Calculated properties

With PBEsol, we obtain for AlInN2 (P4/mmm) a Voigt–Reuss–Hill shear modulus of 136.7 GPa, a Hill-averaged Young's modulus of 337.4 GPa, a ΔH_mix relative to InN (Fm-3m) and AlN (Fm-3m) of 285.7 meV/atom, a Poisson's ratio (Voigt–Reuss–Hill average) of 0.234, a longitudinal acoustic velocity (polycrystalline average) of 7.742 km/s and a speed of sound (shear waves, polycrystal) of 4.559 km/s.
Calculations on the (100) surface of Sr2Pd2Ag (P4/mbm) (11.1 Å film) with LDA (remark: doubtful: it includes the strain energy of another functional's geometry) yield a γ_surf of 0.9 J/m^2.
With HSE12s, we obtain for BaCa4Te5 (C2/m) a calculated E_gap of 2.3 eV.
Calculations on the (110) surface of Mo2GeSi3 (P4mm) (9.1 Å film) with r2SCAN yield a γ_surf of 2.1 J/m^2.
With PBEsol+D3(BJ), we obtain for Mg2Cd3S5(11-20) (R-3m) (7.5 Å film) (remark: doubtful: it includes the strain energy of another functional's geometry) a γ_surf of 1.2 J/m^2.
With r2SCAN+SOC, we obtain for Mg5ZnGa4(110) (P4/mmm) (4.7 Å film) a calculated E_gap of 0.0 eV.
Calculations on Na2Cu2ZrS4(010) (C2/m) (5.5 Å film) with HSE12s yield a calculated E_gap of 1.5 eV.
With r2SCAN, we obtain for Nb4Mo3Rh (Pmmm) a D(E) averaged from about 0.4 eV below to about 0.4 eV above EF of 0.631 states/eV per atom.
Calculations on a neutral indium vacancy (VIn) (5-fold site) in RbIn4 (I4/mmm) (25-atom cell, In-rich) with GAM (remark: doubtful: it includes the strain energy of another functional's geometry) yield an energy of formation of 0.5 eV.
Calculations on a 2D slab of LaFI2 with r2SCAN yield a calculated maximum gap around the Fermi energy of 3.123 eV and a calculated energy gap between occupied and unoccupied states of 3.123 eV.
Calculations on a neutral hafnium-on-tin antisite defect (HfSn) in HfSnSi2O8 (Cmmm) (48-atom cell) with r2SCAN yield a calculated maximum gap around the Fermi energy of 3.166 eV and a calculated energy gap between occupied and unoccupied states of 3.166 eV.
With HSE06, we obtain for silicon at the germanium position (SiGe) (5-fold site) in Ca2Ir4ZnGe3 (C222) (1 in 9) a D(E) averaged from about 0.4 eV below to about 0.4 eV above EF of 0.285 states/eV per atom.